Calculated properties

HSE06+rVV10 on r2SCAN+rVV10 geometries predicts that single Na atom on free-standing ML 1H-WSe2 with one empty Se column (as-landed position, N_sheet = 79 with PBC) has a HOMO energy relative to the vacuum level on the atom's side of -4.47 eV and a lowest unoccupied molecular orbital (LUMO) energy with respect to the vacuum on the atom's side of the sheet of -3.60 eV.
HSE06+rVV10 on r2SCAN+rVV10 geometries gives single bismuth adatom on suspended monolayer ZrS2 (1T polytype) without defects (as-landed position, N_sheet = 48 with PBC) (remark: the spin state depends on the k-mesh) a HOMO energy relative to the vacuum level on the atom's side of -4.80 eV and a lowest unoccupied molecular orbital (LUMO) energy with respect to the vacuum on the atom's side of the sheet of -4.53 eV.
r2SCAN+rVV10 predicts that one In atom on free-standing monolayer 1T-PtS2 with two S vacancies, one in each face and as close as they can be (where it lands, in a periodic sheet of 46 atoms) has a HOMO energy relative to the vacuum level on the atom's side of -5.54 eV and a lowest unoccupied molecular orbital (LUMO) energy with respect to the vacuum on the atom's side of the sheet of -4.94 eV.
r2SCAN+rVV10 predicts that single Cu adatom on a free-standing pristine GaSe monolayer (as-landed position, N_sheet = 64 with PBC) has a HOMO energy relative to the vacuum level on the atom's side of -4.15 eV and a lowest unoccupied molecular orbital (LUMO) energy with respect to the vacuum on the atom's side of the sheet of -3.81 eV.
HSE06+rVV10 on r2SCAN+rVV10 geometries gives one In adatom on free-standing monolayer 1H-MoS2 with a 21.8° pentagon-heptagon tilt boundary containing Mo-Mo bonds (as-landed position, N_sheet = 120 with PBC) (remark: the cell has a second, opposite boundary) a HOMO energy relative to the vacuum level on the atom's side of -5.69 eV and a lowest unoccupied molecular orbital (LUMO) energy with respect to the vacuum on the atom's side of the sheet of -5.25 eV.
HSE06+rVV10 on r2SCAN+rVV10 geometries gives one Al atom on free-standing monolayer 1H-WS2 with two neighbouring S vacancies in the upper face (where it lands from above, in a periodic sheet of 79 atoms) a HOMO energy relative to the vacuum level on the atom's side of -5.78 eV and a lowest unoccupied molecular orbital (LUMO) energy with respect to the vacuum on the atom's side of the sheet of -4.69 eV.
r2SCAN+rVV10 predicts that single Ca atom on suspended single-layer GaSe with one V_Se in the top face (landing site when arriving from above, periodic 63-atom sheet) has a HOMO energy relative to the vacuum level on the atom's side of -4.57 eV and a lowest unoccupied molecular orbital (LUMO) energy with respect to the vacuum on the atom's side of the sheet of -3.12 eV.
HSE06+rVV10 on r2SCAN+rVV10 geometries predicts that single Pt atom on freestanding 1H-WSe2 monolayer with two adjacent Se vacancies in the top Se layer (landing site when arriving from above, periodic 79-atom sheet) has a HOMO energy relative to the vacuum level on the atom's side of -5.48 eV and a lowest unoccupied molecular orbital (LUMO) energy with respect to the vacuum on the atom's side of the sheet of -3.96 eV.
HSE06+rVV10 on r2SCAN+rVV10 geometries gives one Na atom on free-standing monolayer 1H-MoS2 with Nb in place of one Mo (where it lands, in a periodic sheet of 81 atoms) a HOMO energy relative to the vacuum level on the atom's side of -5.61 eV and a lowest unoccupied molecular orbital (LUMO) energy with respect to the vacuum on the atom's side of the sheet of -3.46 eV.
r2SCAN+rVV10 predicts that single Bi atom on unsupported 1H-phase WS2 monolayer with a W vacancy and three of the S atoms bonded to it also missing, cut from the upper face (landing site when arriving from above, periodic 77-atom sheet) has a HOMO energy relative to the vacuum level on the atom's side of -5.30 eV and a lowest unoccupied molecular orbital (LUMO) energy with respect to the vacuum on the atom's side of the sheet of -4.94 eV.
HSE06+rVV10 on r2SCAN+rVV10 geometries predicts that single Al atom on freestanding 1T-HfSe2 monolayer with two Se vacancies at nearest sites on opposite faces (as-landed position, N_sheet = 46 with PBC) (remark: the spin state depends on the k-mesh) has a HOMO energy relative to the vacuum level on the atom's side of -4.94 eV and a lowest unoccupied molecular orbital (LUMO) energy with respect to the vacuum on the atom's side of the sheet of -4.62 eV.
r2SCAN+rVV10 predicts that single Ti atom on freestanding 1H-MoS2 monolayer with two adjacent S vacancies in the top S layer (landing site when arriving from above, periodic 79-atom sheet) has a HOMO energy relative to the vacuum level on the atom's side of -5.64 eV and a lowest unoccupied molecular orbital (LUMO) energy with respect to the vacuum on the atom's side of the sheet of -4.72 eV.